According to LAK ΔSCF on r²SCAN geometries, a Zn atom (neighbours O at 1.93, 1.98, 2.07 and 2.14 Å; nearest metal Ga at 3.06 Å; 2.06 Å from the defect) at an O vacancy (charge +2; the missing O was bonded to 1 Ga and 3 Zn; nearest metals Zn at 2.1 Å, Zn at 2.1 Å, Ga at 2.1 Å, Zn at 2.3 Å and Ga at 3.1 Å) in amorphous InGaZnO4 (remark: not checked against measurements; a learned potential made the glass; without the cell's charged background, about 0.2 eV higher per unit of positive charge) has a Zn 2p BE shift vs. mean Zn BE of the defect-free film of 0.93 eV.